Calculated properties

Cd1 Sc2 Se4 (space group P-42m) was studied in HSE, where its calculated band gap equals 2.74 eV.

Within PET-OMat-S (machine-learned potential), Ga1 Pt8 (space group I4/mmm) is found to have a volume of 15.5 Å³ per atom.

Within GGA-PBEsol, Hf2 Nb1 Zn1 (space group P4/mmm) (remark: without LO-TO splitting) is found to have a top optical phonon of 188 cm⁻¹.

ordered CsBa<sub>0.25</sub>Sr<sub>0.75</sub>Bi (space group I-42m) (+1.6% biaxial (001) strain at constant perpendicular cell length) was studied in PET-OMat-S (machine-learned potential), where its lowest optical phonon at the zone centre (negative if imaginary) equals 21.49 cm⁻¹.